Simulation summary

* CdZn2O3 [Cmc21]: HSE06 calculated least direct gap 1.88 eV, calculated band gap with spin-orbit coupling 1.86 eV
* Y10Rh3Pd27 [I4/m]: r2SCAN volume 17.1 Å³/atom
* LiAs3O8 [P2_1/c], (111) facet: r2SCAN surface energy 0.93 J/m2
* HfTa7V7WO40 [Cm]: r²SCANh net moment 0.00 μB/atom
* ScRh2Sb [I4/mmm]: r2SCAN energy of formation -0.86 eV/atom
* ZrTa2O7 [Pnna]: r2SCAN density 7.63 g/cm³, energy above competing phases 38 meV/atom, cohesive energy 7.40 eV/atom
* Ba4TiTe2O12 [R-3m]: HSE06 calculated band gap 4.17 eV
* NaGdTi16Ge14O48 [R3]: r²SCAN+U+rVV10 energy of formation -2.53 eV/atom
* BaRhSi [P2_13]: r2SCAN net moment 0.00 μB/atom
* CaMgCu2Al2 [Cmmm], (010) facet: PBEsol surface energy 0.99 J/m2
* Ca7PbNb8F48 [R3m]: r2SCAN (remark: the magnetic order is undecided) net moment 0.12 μB/atom
* YCrB4 [Pbam]: r²SCAN+rVV10 energy of formation -0.72 eV/atom
* Ca2LaNi5 [P-3m1]: r²SCAN+rVV10 volume 20.8 Å³/atom
* KCa6V4O17 [C2/m]: r²SCAN+U (remark: the magnetic order is undecided) largest atomic moment 0.94 μB, magnetisation 0.03 T, lead of parallel spins over the best other order 0.0 meV per magnetic atom
* ScHfAsP [P4/nmm]: r²SCAN+rVV10 bulk modulus 121 GPa
* LiAgAlBS4 [I-4]: r2SCAN energy of formation -0.88 eV/atom
* Li4BaAs2 [R-3m], temperature: 300, doping: 20: scattering in proportion to the density of states in r²SCAN with spin-orbit coupling Seebeck coefficient with 10²⁰ electrons per cm³ at 300 K, with scattering in proportion to the density of states -93 μV/K, Seebeck coefficient with 10²⁰ holes per cm³ at 300 K, with scattering in proportion to the density of states 58 μV/K
* SnIrI5 [P21], (100) surface: r2SCAN surface energy 0.03 J/m2
* AcOI [P4/nmm]: r²SCAN+rVV10 bulk modulus 31 GPa
* C40 HfSn2, (10-11) facet: r2SCAN surface energy 1.11 J/m2
* Hg2Ta2O7 [C2/c]: HSE06 calculated band gap 2.76 eV; vs lab value: Hg2Ta2O7 (Fd-3m): band gap = 1.8 eV (n-type electrode)
* LuZn3As3 [P-3m1]: r2SCAN energy of formation -0.59 eV/atom
* KTbCl4 [P4/nbm]: HSE06 (remark: 4f levels left out) calculated band gap 4.79 eV
* LiTaO2 [P6_3/mmc], start: HSE06: G₀W₀@HSE06 with spin-orbit coupling calculated band gap 2.81 eV